Calculated properties

[MS2] Na2HgSiSe4 [I-42m, #121]: calculated smallest direct gap = 1.611 eV